bare Al(111), surface Al atom (bonded to 9 Al, and to Al of the adsorbate; level with the adsorbate-free surface's top heavy atom; one of 2 alike) beside the adsorbed product of the step AlMe2(OiPr) → AlMe(OiPr)* + Me*, coverage 0.91 per nm²; r2SCAN ΔSCF on r2SCAN+rVV10 geometries (remark: its lab check passed, but had no case like this; the product may have lower forms); BE(Al 2p3/2) relative to the Fermi edge with single-line experimental calibration 72.39 eV; Al 2p3/2 binding energy shift relative to the substrate peak -0.26 eV; initial-state contribution to the substrate-referenced aluminum 2p3/2 binding-energy shift -0.26 eV; final-state relaxation term in BE(Al 2p3/2) − BE(substrate Al 2p3/2) 0.00 eV
low-cristobalite SiO$_2$(101) covered with OCH$_3$ at an areal density of 4.9 nm⁻², Al atom (in CH3AlCl; bonded to C and Cl, and to 2 O of the surface) of reacted AlMe2Cl (split into CH3AlCl (on O) and C2H6 (with CH3 from the slab, with no bond to the surface)), θ = 0.61 nm⁻²; HSE06 ΔSCF on r2SCAN+rVV10 geometries (remark: its lab check passed, but had no case like this; its calibration, in a metal, may not carry over; other products may be lower); binding energy E$_b$ of the aluminum 2p3/2 level with respect to the vacuum level of the surface without adsorbates (calibrated to one measured line) 78.71 eV
Cl/Si(111) (1 ML, one Cl on each top Si), Al atom (in C4H10AlO; bonded to O and C, and to Cl of the surface) of reacted AlMe2(OiPr) (split into C4H10AlClO (with Cl from the slab, with no bond to the surface) and CH3 (on Si)), θ = 0.87 nm⁻²; HSE06 ΔSCF on r2SCAN+rVV10 geometries (remark: its lab check passed, but had no case like this; its calibration, in a metal, may not carry over; other products may be lower); binding energy E$_b$ of the aluminum 2p3/2 level with respect to the vacuum level of the surface without adsorbates (calibrated to one measured line) 79.70 eV
α-Al$_2$O$_3$ (0001) (hydroxylated, bridging OH: 15.3 nm⁻²), Al atom (bonded to 3 C, and to O of the surface) of intact adsorbed Al(iBu)3, θ = 0.73 nm⁻²; PBEsol ΔSCF on r2SCAN+rVV10 geometries (remark: its lab check passed, but had no case like this; its calibration, in a metal, may not carry over); binding energy E$_b$ of the aluminum 2p3/2 level with respect to the vacuum level of the surface without adsorbates (calibrated to one measured line) 76.60 eV